DFT results

Solute W atoms in Al3Sc (scandium trialuminide) (Pm-3m) (chemical potentials bounded by the elemental phases or spontaneous vacancy formation, competing compounds not considered) was studied in RPBE on r2SCAN geometries (remark: the same calculation in r2SCAN missed its lab check), where its equilibrium activation energy for diffusion by the Al vacancy mechanism, relative to its most stable site (Al-rich limit) equals 4.16 eV and its activation energy for Al-vacancy-mediated diffusion at equilibrium under Sc-rich conditions, referenced to the most stable site equals 2.79 eV.
Dissolved Cu in TiAl3 (I4/mmm) (rich limits set by the pure elements or spontaneous vacancies, ignoring other compounds) was studied in PBEsol on r2SCAN geometries (remark: the same calculation in r2SCAN missed its lab check; this route is in doubt), where its activation energy for Al-vacancy-mediated diffusion at equilibrium under Ti-rich conditions, referenced to the most stable site equals 3.11 eV and its equilibrium activation energy for diffusion by the Al vacancy mechanism, relative to its most stable site (Al-rich limit) equals 3.98 eV.
Within r²SCAN, solute Ni atoms in CuAl2 (copper dialuminide) (I4/mcm) (chemical potentials bounded by the elemental phases or spontaneous vacancy formation, competing compounds not considered) (remark: this method missed its lab check) is found to have an activation energy for Al-vacancy-mediated diffusion at equilibrium under Cu-rich conditions, referenced to the most stable site of 2.74 eV and an equilibrium activation energy for diffusion by the Al vacancy mechanism, relative to its most stable site (Al-rich limit) of 3.69 eV.
Within r²SCAN, solute Cu atoms in NiAl (nickel monoaluminide) (Pm-3m) (chemical potentials bounded by the elemental phases or spontaneous vacancy formation, competing compounds not considered) (remark: this method missed its lab check) is found to have an activation energy for Al-vacancy-mediated diffusion at equilibrium under Ni-rich conditions, referenced to the most stable site of 3.30 eV and an equilibrium activation energy for diffusion by the Al vacancy mechanism, relative to its most stable site (Al-rich limit) of 5.59 eV.